DFT results

Compound	Symmetry	Case	Theory	Result
Ta2Mo3IrAl2	P4mm	-	MACE-MPA-0 (machine-learned potential)	softest optical mode frequency at q = 0 (negative if unstable) 52.51 cm-1
SrPbZn2O2S2	P3m1	-	HSE06	calculated smallest valence-to-conduction band gap at the same k-point 3.420 eV
RuCuAl2	Cm	on the lattice of NiCuAl2	HSE06	average DOS within approximately ±0.2 eV of the Fermi level 0.232 states/eV per atom; Fermi-surface average of vF 6.654 10⁵ m/s
ordered Hf0.5Zr0.5B2	Immm	-	PBEsol	resistivity ρ at 300 K 4.8 micro-ohm cm
Ba2MgO2Cl2	C2/m	-	r2SCAN+D3(BJ)-ATM	V/N 22.4 Å^3/atom
ordered MgSe0.2Te0.8	I-4m2	-	HSE06	calculated Eg 3.08 eV
Ga4Al2N4SbP	Cm	-	HSE06	V/N 14.6 Å^3/atom
MnAg3S4	I-42m	-	r2SCAN+SOC	average DOS within approximately ±0.4 eV of the Fermi level 0.355 states/eV per atom; maximum site-projected spin moment 2.464 μ_B; largest single-atom μ_orb (magnitude) 0.012 μ_B
LiBeZrAu	F-43m	-	r2SCANh	calculated Eg 1.44 eV
PtRuAl2	Fm-3m	-	r2SCAN	average DOS within approximately ±0.2 eV of the Fermi level 0.273 states/eV per atom; Fermi-surface average of vF 4.817 10⁵ m/s; free-carrier plasma energy averaged over all directions 4.417 eV; product of resistivity and electron mean free path, averaged over directions 20.36 10⁻¹⁶ Ω m²
ordered Cs0.5Li0.5CuBr2	I222	-0.5% uniaxial strain along [100]	PBEsol	V/N 30.9 Å^3/atom
ordered AgCd0.5Zn1.5Al0.5Ga0.5S4	P1	-	BLYP+D3	ΔEf -1.09 eV atom⁻¹
Zr2TaC2	C2/c	-	r2SCAN+SOC	V/N 14.8 Å^3/atom
CdAl4As4S	R3m	-0.75% biaxial strain in the (0001) plane	r2SCAN	cell parameter a 3.998 Å; c 49.87 Å; calculated density 3.985 g cm⁻³; mean nearest-neighbour distance 2.423 Å; shortest Cd–X distance (X in the first shell) 2.570 Å; distance from cadmium to the furthest atom in its first coordination sphere 2.581 Å
Hf3MnP4	P3m1	-	PBEsol	bulk modulus K 167 GPa
Nb2Pd	P4/nmm	at 2 GPa	PBEsol	V/N 16.4 Å^3/atom